DFT results

We ran r2SCAN+rVV10//rev-vdW-DF2 on SiCl3N(CH3)2 adsorbed on Si-terminated TaSi2(10-12) (remark: the same calculation in rev-vdW-DF2 missed its lab check on binding energies) and found that its adsorption Gibbs free energy ΔG_ads(T, p) at T = 200 °C and p = 10 Pa, harmonic approximation is 0.63 eV, its adsorption Gibbs free energy ΔG_ads(T, p) at T = 300 °C and p = 10 Pa, harmonic approximation is 0.90 eV and its adsorption Gibbs free energy ΔG_ads(T, p) at T = 400 °C and p = 10 Pa, harmonic approximation is 1.17 eV.

When Be-doped antipolar orthorhombic Pbca HfO2 with 6.25% Be on the cation sites and 3.12% charge-compensating O vacancies on the O sites (stress-free, one quasi-random Hf30Be2O62 cell) is calculated with HSE06 on r2SCAN+rVV10 geometries (remark: not checked against measurements), the highest occupied level relative to that of the polar Pca2_1 phase, aligned at the anions is 0.01 eV and the conduction-band-minimum shift from the polar Pca21 phase's value, anion-aligned is -0.07 eV.

We ran r2SCAN+rVV10//rev-vdW-DF2 on the reaction SiCl3OC(CH3)(CHC(CH3)(O))* → SiCl2OC(CH3)(CHC(CH3)(O))* + Cl* on Ni/Si-terminated NiSi(111) (remark: the same calculation in rev-vdW-DF2 missed its lab check; the saddle is mainly another motion than the bond's breaking) and found that its TS energy vs. gas-phase reactant is -1.46 eV.

When tetragonal (P42/nmc) Hf0.5Zr0.5O2 with Y on 12.5% of the cation sites and compensating vacancies on 3.12% of the O sites (stress-free, one quasi-random Hf14Zr14Y4O62 cell) is calculated with r2SCAN+rVV10 (remark: not checked against measurements), the VRH bulk modulus is 192 GPa and the Hill average of the shear modulus, μH is 70 GPa.